First-principles data

When cubic AgLiS (space group F-43m) is calculated with MACE-MPA-0 (machine-learned potential), the lowest optical phonon frequency at Γ (imaginary shown as negative) is 126.4 cm-1.
We ran PET-OMAD-S+D3(BJ) (machine-learned potential) on rhombohedral ZrSi4C5 (space group R3m) and found that its average volume per atom is 11.2 Å³/atom.